GAM predicts that a sulfur dopant on a bromine site (site 3 of 6) in GaRbBr6 (P1) (substituted fraction x = 1/18) (remark: doubtful: it includes the strain energy of another functional's geometry) has a ΔE_sub of 2.33 eV.
DFT-PBEsol predicts that a neutral Y-on-Al antisite in MgY2Al (P4/mmm) (32-atom cell) has a density of states within about 0.4 eV of the Fermi energy of 0.897 states/eV per atom.
DFT (r2SCAN) gives the (110) Pt2YMg surface (Fm-3m) (film 7.0 angstroms in thickness) (remark: doubtful) a density of states within about 0.2 eV of the Fermi energy of 0.270 states/eV per atom.
DFT (r2SCAN) predicts that a neutral Se vacancy (next to 3 Sc) in ScGeSbSe4 (R3m) (28-atom cell, from the pure elements) (remark: doubtful: it includes the strain energy of another functional's geometry) has a formation energy of 4.02 eV.